formula & case & theory & remark & q$_{IAO}$(O) in the ground state [e] \\
\hline
cation-terminated In$_{0.5}$Ga$_{0.5}$As(001)/Al$_{2}$O$_{3}$ heterostructure & O atom (bonded to 2 Al at 1.71 to 2.11 Å and 1 Ga at 1.85 Å; 1.5 Å from the defect's centre; 0.9 Å into the amorphous Al2O3 from the interface) at an O vacancy (charge +2; at the interface) in a stack & HSE06 & one small model of the interface; the alloy is an ordered stand-in & -0.85 \\
a-HfO$_{2}$-coated a-Al$_{2}$O$_{3}$ & O atom (bonded to 3 Al at 1.79 to 1.89 Å; 7.6 Å from the defect's centre; 2.8 Å into the amorphous Al2O3 from the interface) at interstitial H (charge -1; 2.3 Å into the amorphous HfO2 from the interface) in a stack & HSE06 & one small model of the interface & -0.89 \\
Hf0.5Zr0.5O2/SiO2 on Si(001) & O atom (bonded to 3 Zr at 2.02 to 2.45 Å and 1 Hf at 2.22 Å; 2.3 Å from the defect's centre; 2.7 Å into the amorphous Hf0.5Zr0.5O2 from the SiO2/Hf0.5Zr0.5O2 interface nearest the channel's lower face) at an O vacancy (charge +2; 0.9 Å into the amorphous Hf0.5Zr0.5O2 from the SiO2/Hf0.5Zr0.5O2 interface nearest the channel's lower face) in a stack & HSE06 & one small model of the interface; includes a wider rearrangement of the stack; atoms move off their sites & -0.81 \\
amorphous Al2O3 on amorphous In3GaZn2O8 & O atom (bonded to 1 H at 0.99 Å and 2 Al at 1.79 to 1.86 Å; bonded to the added H; 0.4 Å into the amorphous In3GaZn2O8 from the interface) at C on O's site with added H (charge +7; 0.6 Å into the amorphous In3GaZn2O8 from the interface) in a stack & HSE06 & one small model of the interface; includes a wider rearrangement of the stack; an unsure alignment; atoms move off their sites & -0.79 \\
SiO$_{2}$ on a 4H-SiC(1$\bar{1}$00) substrate & O atom (bonded to 3 Si at 1.83 to 1.85 Å; 4.0 Å from the defect's centre; 1.3 Å into the 4H-SiC from the interface) at interstitial C (charge +2; 1.6 Å into the amorphous SiO2 from the interface) in a stack & HSE06 & one small model of the interface; includes a wider rearrangement of the stack; atoms move off their sites & -0.78 \\
SiO$_{2}$-covered Si(001) (model #3) & O atom (bonded to 2 Si at 1.60 Å with an angle of 156°; 2.9 Å from the defect's centre; 4.6 Å into the amorphous SiO2 from the other interface) at an O dangling bond (backed by one Si) with F in place of the O (charge 0; 5.4 Å into the amorphous SiO2 from the interface) in a stack & HSE06 & one small model of the interface & -0.92 \\
a-SiO$_{2}$ on monolayer MoS$_{2}$ & O atom (bonded to 2 Si at 1.62 to 1.65 Å with an angle of 119°; 2.7 Å from the defect's centre; 6.0 Å into the amorphous SiO2 from the other interface) at an O vacancy (charge 0; 7.6 Å into the amorphous SiO2 from the interface) in a stack & HSE06 on HSE06+D3(BJ) geometries & one small model of the interface & -0.92 \\
a-Al$_{2}$O$_{3}$-coated a-InGa$_{3}$Zn$_{2}$O$_{8}$ & O atom (bonded to 1 Ga at 1.95 Å, 1 W at 1.96 Å and 1 Zn at 2.00 Å; bonded to the added W; 1.6 Å into the amorphous InGa3Zn2O8 from the interface) at W on Ga's site with added H (charge +4; 2.5 Å into the amorphous InGa3Zn2O8 from the interface) in a stack & HSE06 & one small model of the interface; includes a wider rearrangement of the stack; an unsure alignment; a lower structure may be missing & -0.91 \\
a-HfO$_{2}$-coated a-SiO$_{2}$ & O atom (bonded to 1 Si at 1.59 Å and 1 Hf at 2.02 Å with an angle of 160°; 5.0 Å from the defect's centre; 0.2 Å into the amorphous SiO2 from the interface) at interstitial O (charge -2; 1.4 Å into the amorphous SiO2 from the interface) in a stack & HSE06 & one small model of the interface; includes a wider rearrangement of the stack; a lower structure may be missing & -0.89 \\
SiO2 on Si3N4 & added O atom (bonded to 2 Si at 1.61 to 1.62 Å with an angle of 127°; 0.6 Å into the amorphous Si3N4 from the interface) at interstitial O (charge +1; spin moment 1 μB; 0.6 Å into the amorphous Si3N4 from the interface) in a stack & HSE06 & one small model of the interface & -0.89 \\
a-HfO$_{2}$-coated a-InGa$_{3}$Zn$_{2}$O$_{8}$ & O atom (bonded to 3 Ga at 1.86 to 1.87 Å; 2.9 Å from the defect's centre; 3.3 Å into the amorphous InGa3Zn2O8 from the interface) at an O vacancy with added F (charge +1; 1.1 Å into the amorphous InGa3Zn2O8 from the interface) in a stack & HSE06 & one small model of the interface; includes a wider rearrangement of the stack & -0.77 \\
Si(001)–HfO$_{2}$ interface & O atom (bonded to 2 Si at 1.72 to 1.77 Å and 1 Hf at 2.49 Å; 2.3 Å from the defect's centre; 0.6 Å into the amorphous HfO2 from the interface) at an O vacancy (charge 0; 1.0 Å into the amorphous HfO2 from the interface) in a stack & HSE06 & one small model of the interface & -0.85 \\
a-Al$_{2}$O$_{3}$-coated a-InGaZn$_{4}$O$_{7}$ & O atom (bonded to 1 S at 1.59 Å and 2 Al at 1.83 to 2.13 Å; bonded to the added S; 1.7 Å into the amorphous Al2O3 from the interface) at an O vacancy with added S (charge +6; 0.9 Å into the amorphous Al2O3 from the interface) in a stack & HSE06 & one small model of the interface; includes a wider rearrangement of the stack; an unsure alignment; atoms move off their sites; the passivant doesn't stay bonded at the defect & -0.79 \\
orthorhombic Hf0.5Zr0.5O2(100) on amorphous SiO2 & O atom (bonded to 2 Zr at 2.11 to 2.41 Å and 2 Hf at 2.16 to 2.27 Å; 2.2 Å from the defect's centre; 5.1 Å into the orthorhombic Hf0.5Zr0.5O2 from the interface) at an O vacancy (charge +2; 5.9 Å into the orthorhombic Hf0.5Zr0.5O2 from the interface) in a stack & HSE06 & one small model of the interface; the alloy is an ordered stand-in & -0.82 \\
Al2O3 on Ge(001) & O atom (bonded to 2 Al at 1.88 to 1.93 Å and 1 Ge at 1.89 Å; 3.4 Å from the defect's centre; 1.2 Å into the amorphous Al2O3 from the interface) at a Ge dangling bond (backed by three Ge) with N in place of the Ge (charge 0; 1.1 Å into the Ge from the interface) in a stack & HSE06 & one small model of the interface & -0.85 \\
HfO$_{2}$/SiO$_{2}$/strained-Si$_{0.75}$Ge$_{0.25}$(001) stack (Si in-plane lattice parameter) & O atom (bonded to 2 Si at 1.66 to 1.67 Å with an angle of 166°; 3.3 Å from the defect's centre; 2.8 Å into the amorphous SiO2 from the Si0.75Ge0.25/SiO2 interface at the channel's lower face) at a Si dangling bond (backed by two Ge and one Si) with Sb in place of the Si (charge 0; 0.2 Å into the Si0.75Ge0.25 from the Si0.75Ge0.25/SiO2 interface at the channel's lower face) in a stack & HSE06 & one small model of the interface; the alloy is an ordered stand-in & -0.89 \\